Within RPBE//rev-vdW-DF2, AlHI adsorbate on Ni2Al3(10-11), Al-terminated (remark: the same calculation in rev-vdW-DF2 missed its lab check) is found to have a reaction energy for formation from Al(s) and HI(g) of -1.83 eV.
O interstitial near the amorphous Al2O3/amorphous In3GaZn2O8 interface (2.2 Å into the amorphous Al2O3 from interface 1, bonded to 1 Al + 1 In + 1 O at charge +2, bonded to 2 Al + 1 In at charge -2, Fermi level at the VBM of amorphous In3GaZn2O8, against O2 molecules) was studied in HSE06 (remark: one site in one model; not converged with the cell's size; not checked against measurements), where its defect formation energy in charge state -1 equals 3.25 eV.
Within RPBE//rev-vdW-DF2, an adsorbed C atom on the Al-terminated RuAl(100) surface precovered with 11.2 CO/nm² (1.07 nm² cell) (remark: the same calculation in rev-vdW-DF2 missed its lab check on clean surfaces; an adsorbed state may be short-lived) is found to have a formation energy referenced to gas-phase CH4 and H2 of 3.70 eV and an adsorption energy relative to that on the clean surface (positive = destabilized) of 1.02 eV.
Within rev-vdW-DF2, SiH2SiH2 adsorbed on Si-terminated Mo3Si(110) precovered with 17.7 F per nm² (1.35 nm² cell) (remark: this method missed its lab check on clean surfaces; the surface itself rearranges; only a state on top of the layer, and a chemisorbed one may have been missed) is found to have a formation energy referenced to gas-phase SiH4 and H2 of 1.76 eV.
atomic O adsorbed on Ir(111) precovered with 7.8 Cl per nm² (1.03 nm² cell) was studied in optB88-vdW//rev-vdW-DF2 (remark: the same calculation in rev-vdW-DF2 missed its lab check on clean surfaces; the layer rearranges into a higher form than its reference, and a lower one may exist; the search may have missed a lower arrangement of the layer), where its formation energy referenced to gas-phase H2O and H2 equals 1.31 eV and its adsorption energy relative to that on the clean surface (positive = destabilized) equals 0.92 eV.
Within r2SCAN+rVV10//rev-vdW-DF2, CH3CHI adsorbed on Rh(111) precovered with 1.3 hfac per nm² (1.57 nm² cell, hfac: hexafluoroacetylacetonate) (remark: the same calculation in rev-vdW-DF2 missed its lab check on clean surfaces; the slab's lower magnetic state isn't used) is found to have an E_f [CH4(g)/HI(g)/H2(g) reference] of -0.01 eV.
AlH(CH3)2I adsorbed on Al/Cu-terminated θ-CuAl2(101) was studied in rev-vdW-DF2 (remark: this method missed its lab check; a bond is so stretched that an adsorbate may be little more than its pieces; some starts fell apart, so it may be short-lived), where its reaction energy to form it from solid aluminum and gaseous CH4, HI and H2 equals -1.29 eV.
Within RPBE//rev-vdW-DF2, BH2 adsorbed on (110)-oriented molybdenum after prior adsorption of 2.3 C₅H₅ groups per nm² (1.75 nm² cell) (remark: the same calculation in rev-vdW-DF2 missed its lab check on clean surfaces) is found to have a formation energy referenced to gas-phase BH3 and H2 of -1.89 eV.